r²SCAN predicts that tetragonal VMnFe2 (P4/mmm) has a net moment of 1.29 μB/atom.

r²SCAN gives monoclinic Co2Ni2Rh (C2/m) a shear modulus of 95.7 GPa, a Young's modulus of 252 GPa, a Poisson ratio of 0.31, a density of 9.84 g/cm³, a hydrostatic bulk modulus of 226 GPa and a universal anisotropy index of 1.3.

r²SCAN + SOC predicts that C13H12FNO4 (P-1) has a r2SCAN gap with the coupling of 2.87 eV.

r²SCAN+rVV10 predicts that YAgBi2 (P4/nmm) has a calculated band gap with spin-orbit coupling of 0.00 eV.

r²SCAN gives tetragonal Ti3Mn2Ru (P4/mmm) an energy of formation of -0.37 eV/atom.

r²SCAN+rVV10 predicts that rhombohedral InIrSe3 (R-3) has a shear modulus of 25.0 GPa, a Young's modulus of 65.2 GPa, a Poisson ratio of 0.30, a density of 7.40 g/cm³, a hydrostatic bulk modulus of 50.2 GPa and a universal anisotropy index of 1.1.

r²SCAN gives tetragonal Fe6GaSi (P4/mmm) an electrons per atom (filled shells, Si 3p) of 3.3 and a band centre from the Fermi level (filled shells, Si 3p) of -4.66 eV.

r²SCAN predicts that orthorhombic Zr2As (Pnma) has a colour CIELAB (L*) of 75, a colour CIELAB (a*) of 2, a colour CIELAB (b*) of 4 and a colour CIELAB (C*) of 4.

HSE06 predicts that tetragonal Cs2HgPdCl6 (I4/mmm) has a calculated least direct gap of 2.41 eV, a calculated band gap with spin-orbit coupling of 2.16 eV and a calculated least direct gap with spin-orbit coupling of 2.41 eV.

r²SCAN+rVV10 predicts that Rb6AlP3 (P21/m) has a volume of 31.8 Å³/atom.

r²SCAN predicts that monoclinic Ba3Au4Si4 (C2/m) has a states at the Fermi level of 0.49 per eV per atom.

r²SCAN+rVV10 gives La8As3NTe4 (R-3m) an absorption of a small sphere in water (400 to 700 nm) of 7.7 μm²/μm³ and an absorption of a small sphere in water (700 to 1350 nm) of 14 μm²/μm³.

r²SCAN gives tetragonal YFe4Al8 (I4/mmm) an electrons per atom (filled shells, Y 4d) of 2.4, a band centre from the Fermi level (filled shells, Y 4d) of -2.55 eV, an electrons per atom (filled shells, Fe 3d) of 6.9, a band centre from the Fermi level (filled shells, Fe 3d) of -2.28 eV, an electrons per atom (filled shells, Al 3p) of 2.3 and a band centre from the Fermi level (filled shells, Al 3p) of -3.82 eV.

r²SCAN predicts that tetragonal Cs (I41/amd) has a mean Bader basin volume (Cs) of 126.1 Å³.

r²SCAN+rVV10 predicts that tetragonal Tl2ZnSiSe4 (I-42m) has an electron density of states mass of 0.34 m_e, an effective density of conduction states at 300 K of 5e+18 per cm³, a distance to the next conduction band of 2.12 eV, a hole mass of 0.64 m_e, a hole density of states mass of 1.3 m_e and an effective density of valence states at 300 K of 3.6e+19 per cm³.

r²SCAN gives trigonal Hf2PdCu3Al2 (P3m1) a plasma frequency of 3.33 eV, a rms Fermi velocity of 4.68 ×10⁵ m/s, a resistivity times mean free path of 22.0 ×10⁻¹⁶ Ω m², a lowest plasma frequency of 2.11 eV, a highest plasma frequency of 3.80 eV and a resistivity times mean free path along best axis of 17.7 ×10⁻¹⁶ Ω m².